Calculated properties

When gaseous CH2tBu (name: neopentyl radical) is calculated with binary-encounter-Bethe (BEB) theory on G0W0 levels//ωB97X-D3(BJ) (remark: not checked against measurements), the total electron-impact ionization cross section at 70 eV is 14.7 Å², the total electron-impact ionization cross section at 100 eV is 14.2 Å², the total electron-impact ionization cross section at 200 eV is 11.2 Å², the total electron-impact ionization cross section at 500 eV is 6.47 Å² and the total electron-impact ionization cross section at 1000 eV is 3.90 Å².
When a nearest-neighbor N_{O}–N_{O} pair in theta-aluminium oxide [C2/m, no. 12] (+2 charge state, O site with coordination number 3, point group Ci (1̄)) is calculated with PBEsol at r2SCAN's lattice, the bond length N-N (at the defect) is 1.268 Å.
When the band of the O-H stretch of hydrogen-bonded OH bonded to Si (one mode per cell) at the reacting site after the step O-SiMe3* + HfCl4 → O-HfCl3* + SiMe3Cl (earlier: SiMe3(NMe2) binds at O-H and loses NMe2 as HNMe2) on Q³ α-cristobalite SiO2(101) surface (4.9 SiOH nm⁻²) (simulation cell of 1.6 nm²) is calculated with r2SCAN+rVV10 (remark: such values missed their lab check in r2SCAN+rVV10; the product may have lower forms), the harmonic wavenumber is 3635 cm-1 and the harmonic wavenumber with D in place of H is 2648 cm-1.
When the band of the symmetric Co-Mo stretch of Mo bonded to Cl, four Co and two O (mixed with the motion of the slab's own bonds; one mode per cell) at the reacting site after the step MoO2Cl2 → MoO2Cl* + Cl* on clean (0001) surface of cobalt (simulation cell of 0.8 nm²) is calculated with r2SCAN+rVV10 (remark: the product may have lower forms; less sure, as it couples to atoms that were held), the share of the named motion in the band is 34 %.
When a Mo atom (bonded to 4 N, and to Ru of the surface) of intact adsorbed Mo(NtBu)2(NMe2)2 on clean (0001) surface of ruthenium (0.63 nm⁻² coverage) is calculated with PBEsol ΔSCF on r2SCAN+rVV10 geometries (remark: its lab check passed, but had no case like this; partly dissociated, with a bond stretched by over 18%; its calibration, in a metal, may not carry over; less sure for a transition metal in a compound), the core-level Mo 3d5/2 binding energy (from the Fermi level, calibrated to one measured line) is 228.67 eV.
We ran r2SCAN with HSE06 band edges on Pt_{i} in orthorhombic silicon carbodiimide nitride [Aea2, no. 41] (μi = μi(pure element) for every species) (remark: a lower state may be missing; not checked against measurements) and found that its formation energy with Fermi level in mid gap is 3.15 eV and its most stable charge with Fermi level in mid gap is 0.00 e.
When the CH3NC(CH3)NCH2 adsorbate on the Al/Ru-terminated RuAl(110) facet is calculated with detailed balance with unit sticking on RPBE//rev-vdW-DF2 (remark: the same calculation in rev-vdW-DF2 missed its lab check on binding energies), the log10 of the desorption rate constant in s⁻¹ (200 °C) is 3.1, the log10 of the desorption rate constant in s⁻¹ (300 °C) is 5.9 and the log10 of the desorption rate constant in s⁻¹ (400 °C) is 7.8.
When AlH3(N(CH3)3) adsorbed on Al/Ir-terminated IrAl(110) precovered with 3.9 Al per nm² (A = 1.02 nm²) is calculated with rev-vdW-DF2 (remark: the surface itself rearranges), the net Bader charge on the adsorbate is -0.38 e, the work function change on adsorption is -1.17 eV and the highest harmonic wavenumber of the adsorbate is 3054 cm-1.
When Ni(CO)4* → Ni(CO)3* + CO* on CH3CH(CH2)CH3-precovered (2.1 nm⁻²) Al/Ni-terminated NiAl(110) (A = 0.94 nm²) is calculated with RPBE//rev-vdW-DF2 (remark: no saddle, as the path falls straight to the products; the top lies below the separated reactants or products), the energy of the proposed path's top relative to the gas-phase reactant is 0.36 eV.
When PtF3 adsorbed on the Pt(111) surface is calculated with rev-vdW-DF2, the shortest bond from adsorbate Pt to surface Pt is 2.59 Å, the shortest bond from adsorbate F to surface Pt is 2.24 Å and the longest Pt-F bond length within the adsorbate is 1.99 Å.
When an O atom (bonded to 1 In and 3 Zn; to 1 In and 2 Zn without the defect; 2.72 Å from the defect) at an O vacancy (charge 0; the missing O was bonded to 4 Zn; nearest metals Zn at 1.2 Å, Zn at 1.5 Å, Zn at 2.6 Å, Zn at 3.0 Å and Zn at 3.0 Å) in amorphous In-Zn-O with In:Zn = 1:3 is calculated with DFT (r2SCAN) (remark: not checked against measurements; a learned potential made the glass; it may ionize in a larger cell; includes a lasting rearrangement of the glass; with the core hole its sign may differ), the initial-state O 1s binding-energy shift (relative to its element's mean in the defect-free film) is 0.33 eV and the initial-state O 1s binding-energy shift (relative to the same atom without the defect) is 0.48 eV.
When GaAlAs2:Si (P-4m2, [Si] = 3.4×10²⁰ cm⁻³, 3.12% of Ga sites) (chemically ordered alloy, periodic neutral impurities, r2SCAN lattice of the undoped host, spin-orbit coupling neglected) is calculated with TASK on r2SCAN geometries (remark: the same calculation in HSE06 missed its lab check), the calculated change in the band gap on doping (between the host-like band edges) is -0.051 eV.